With PBEsol, we obtain for Co5WSi4 (P4/mmm) a mean atomic volume of 10.8 A^3/atom.
Calculations on TiPtAu (I4mm) with PBEsol yield a density of electronic states g(E) within roughly 0.2 eV on either side of the Fermi level of 0.472 states/eV per atom and a mean Fermi speed of 3.981 10⁵ m/s.
With PET-MAD-S 1.6 (machine-learned potential), we obtain for Al$_3$GaN$_3$P (P1) a compression modulus of 158 GPa.
Calculations on Ni$_{12}$In$_2$AlGa (I4/mmm) with SevenNet-l3i5 (machine-learned potential) yield a mean atomic volume of 12.2 A^3/atom.